DFT results

[LDA (VWN)] CrRh2Pb (I4/mmm), biaxially strained by +1% in the (001) plane: total magnetic moment per atom = 0.00 Bohr magnetons per atom
[PBEsol] Fe4Pt3Ni (Pmmm): atomic volume = 12.8 Å³ per atom
[PBEsol] Os3Al (Fm-3m): density of electronic states g(E) within roughly 0.2 eV on either side of the Fermi level = 1.052 states/eV per atom, ⟨vF⟩ = 2.573 10⁵ m/s
[r²SCAN] Cu2Ag (C2/m): formation energy from the elements = 0.08 eV per atom